Simulation summary

Within RPBE on rescaled PBEsol geometries, the [1-10] step on the (110) surface of AlNi (Pm-3m) (unreconstructed single-layer step, vicinal (2 2 -1) surface, terrace width 5.7 Å, second most stable edge termination in PBEsol at mid-range chemical potentials, lowest-coordinated atom Ni (CN 7), deficit of 0.5 Al atoms per period relative to bulk and terraces) (remark: such dipoles came out smaller than the few measured ones) is found to have a dipole moment per step-edge period μ_step (positive for a work function decrease) of 0.106 D.
The [001] step on the (110) surface of WSi2 (C11b structure, unreconstructed, one layer high, from the vicinal (530) surface with terraces 9.1 Å wide) was studied in RPBE on rescaled PBEsol geometries (remark: such dipoles came out smaller than the few measured ones), where its dipole moment per step-edge period μ_step (positive for a work function decrease) equals -0.527 D.
Within RPBE on rescaled PBEsol geometries, the type A step edge (close-packed, square-microfaceted) on the nitrogen-terminated (111) face of TiN (Fm-3m) (unreconstructed single-layer step, vicinal (223) surface, terrace width 12.0 Å, second most stable edge termination in PBEsol at mid-range chemical potentials, lowest-coordinated atom Ti (CN 3), deficit of 1.3 N atoms per period relative to bulk and terraces) (remark: such dipoles came out smaller than the few measured ones) is found to have a dipole moment per step-edge period μ_step (positive for a work function decrease) of 2.093 D.
Within LDA on rescaled PBEsol geometries, the [0001] step on the (10-10) surface of Ru (P63/mmc) (vicinal surface: (2-1-10), unreconstructed, step height: one layer, terrace width: 4.0 Å, terrace termination: short d12, edge termination: 2nd lowest PBEsol energy, min. CN: 5 (Ru)) (remark: such dipoles came out smaller than the few measured ones) is found to have a dipole moment per step-edge period μ_step (positive for a work function decrease) of 0.333 D.
The step along [010] on the Al-terminated (100) surface of AlRu (Pm-3m) (vicinal (201), terrace width = 6.0 Å, step height = 1 layer, unreconstructed, minimum-energy edge termination (PBEsol, midpoint μ), CN_min = 6 (Al), Al excess vs bulk + terraces = 0.5 atoms/period) was studied in RPBE on rescaled PBEsol geometries (remark: such dipoles came out smaller than the few measured ones), where its dipole moment per step-edge period μ_step (positive for a work function decrease) equals -0.405 D.